Calculated properties

[HSE06] Cu2La2O2SSe [P4mm]: volume = 18 Å³/atom
[PBEsol] CoNi3Pd3 [R3m]: volume = 12 Å³/atom
[PET-OMat-S (machine-learned potential)] CoIr2Sc [C2/m]: volume = 14 Å³/atom
[SevenNet-l3i5 (machine-learned potential)] Mo6TaW5 [Immm]: volume = 16 Å³/atom